First-principles data

PBE+D3(BJ) gives an atomically thin sheet of InScS₃ (using the BiScS₃ cell parameters) an EA of 5.77 eV.
LDA predicts that a sheet of GaSe (-1% biaxial strain in its plane) has an EA of 3.69 eV.
PBE gives a sheet of Ge2PBr (+2.4% biaxial strain in its plane) an EA of 4.60 eV.
PBEsol gives an atomically thin sheet of TlGaS₂ (thallium thiogallate) (remark: doubtful) an EA of 5.34 eV.
HSE03 gives a sheet of B2PN (-3% biaxial strain in its plane) an EA of 2.69 eV.
HSE06 gives a sheet of CoCl2 (+2.4% biaxial strain in its plane) an EA of 4.06 eV.
HSEsol gives an atomically thin sheet of ordered W₀.₅Mo₀.₅S₂ an EA of 3.86 eV.
HSE06@PBE predicts that a sheet of Sn2SSe has an EA of 3.12 eV.
PBEsol predicts that a sheet of Bi2As2SeS3Te2 (remark: doubtful) has an EA of 4.82 eV.
PBE gives an atomically thin sheet of YInSe₂Cl₂ (using the YInTe₂Cl₂ cell parameters) (remark: doubtful) an EA of 4.32 eV.
LDA gives a sheet of Ge4Te3Se an EA of 3.77 eV.
r2SCAN gives an atomically thin sheet of CdH₂O₂ an EA of 1.78 eV.